Calculated properties

Calculations on a free-standing (001) film of 6 cation layers cut from monoclinic (P21/c) Hf0.5Zr0.5O2 (Hf and Zr in alternate planes, 2×1 cell, bare, doped with 2 Sm for Hf and 1 O vacancy per 53 Å² cell, dopants in the second cation layer at the face with the lower vacuum level before doping) with PBEsol on r2SCAN+rVV10 geometries (remark: the same calculation in r2SCAN+rVV10 missed its lab check; includes a rearrangement of a face with the dopants in the middle) yield a segregation energy from the film's middle (negative if favorable) of 0.048 eV per Sm.

With one-shot HSE06 on r2SCAN+rVV10 orbitals and geometries, we obtain for a free-standing (100) film of 6 cation layers cut from polar orthorhombic (Pca21) ZrO2 (polar axis c, 1×2 cell, bare, doped with 2 Sm for Zr and 1 O vacancy per 51 Å² cell, dopants in the outermost cation layer) (remark: the same calculation in r2SCAN+rVV10 missed its lab check; the doped film is only metastable; the doped film is only metastable with the dopants in the middle; includes a rearrangement of a face with the dopants in the middle) a segregation energy from the film's middle (negative if favorable) of -0.599 eV per Sm.